Calculated properties

At the PBE0-D3(BJ)/SMD//B3LYP-D4 level, Si-O bond breaking (Hf silicate cluster: Si(OH)3-OHf(OH)3, etchant: H3PO4, solvent: water) (3 further explicit waters, etchant at 1 mol/L, associative path) (remark: this method missed its lab check; includes the metal's uptake of water; the metal may hold too few waters; forms with a further bridge, which can be much lower, were left out) shows a Gibbs energy of the reactant complex relative to the separated reactants (25 °C) of -52.9 kJ/mol, a Gibbs energy of the first transition state relative to the separated reactants (Si-O forms and H transfer, 25 °C) of 8.7 kJ/mol, a Gibbs energy of the intermediate relative to the separated reactants (adduct, 25 °C) of -1.0 kJ/mol, a Gibbs energy of the second transition state relative to the separated reactants (Si-O breaks, 25 °C) of 16.6 kJ/mol and a Gibbs energy of the product complex relative to the separated reactants (25 °C) of -38.0 kJ/mol.
According to ωB97M-V/C-PCM//B3LYP-D4, the Si–Si oxidation reaction between the HO2⁻ anion and the SiH2(OH)–SiH3 molecular cluster model of silicon in water (3 further explicit waters, etchant at 1 mol/L, multistep oxidation) (remark: this method missed its lab check) has a Gibbs energy of the reactant complex relative to the separated reactants (25 °C) of -14.8 kJ/mol, a Gibbs energy of the first transition state relative to the separated reactants (Si-O forms, 25 °C) of 9.7 kJ/mol, a Gibbs energy of the intermediate relative to the separated reactants (adduct, 25 °C) of -10.6 kJ/mol, a Gibbs energy of the second transition state relative to the separated reactants (Si-O forms, Si-Si breaks, O-O breaks and H transfer, 25 °C) of 9.1 kJ/mol and a Gibbs energy of the product complex relative to the separated reactants (25 °C) of -550.3 kJ/mol.
According to PBE0-D3(BJ)/SMD//B3LYP-D4, the aqueous cleavage of the Si-C bond of Si(OH)3-C≡CH (a cluster model of a low-k film, as made or after a plasma) by acid hydrolysis with H3O⁺ (3 further explicit waters, etchant at 1 mol/L, associative path) (remark: this method missed its lab check; probably too high, as the hydronium must stay beside the bond) has a Gibbs energy of the reactant complex relative to the separated reactants (25 °C) of 24.7 kJ/mol, a Gibbs energy of the first transition state relative to the separated reactants (Si-O forms, 25 °C) of 82.9 kJ/mol, a Gibbs energy of the intermediate relative to the separated reactants (adduct, 25 °C) of 76.5 kJ/mol, a Gibbs energy of the second transition state relative to the separated reactants (Si-C breaks and 3 H transfers, 25 °C) of 143.5 kJ/mol and a Gibbs energy of the product complex relative to the separated reactants (25 °C) of -23.3 kJ/mol.
At the PBE0-D3(BJ)/SMD//B3LYP-D4 level, the reaction of the MoO3 model cluster MoO2(OH)-OMoO2OH with two molecules of HF in water that breaks the Mo–O bond (3 further explicit waters, etchant at 1 mol/L, its parts already together, a path on which the metal first binds the new group) (remark: this method missed its lab check; includes the metal's uptake of water; the metal may hold too few waters; forms with a further bridge, which can be much lower, were left out) shows a Gibbs energy of the reactant complex relative to the separated reactants (25 °C) of 9.7 kJ/mol, a Gibbs energy of the first transition state relative to the separated reactants (Mo-F forms, 25 °C) of 27.7 kJ/mol, a Gibbs energy of the first intermediate relative to the separated reactants (with the bond whole and a new group other than water on the metal, 25 °C) of -2.5 kJ/mol, a Gibbs energy of the second transition state relative to the separated reactants (Mo-F forms and H transfer, 25 °C) of 8.9 kJ/mol, a Gibbs energy of the second intermediate relative to the separated reactants (with the bond whole and a new group other than water on the metal, 25 °C) of -11.3 kJ/mol and a Gibbs energy of the third transition state relative to the separated reactants (H transfer, 25 °C) of 1.4 kJ/mol.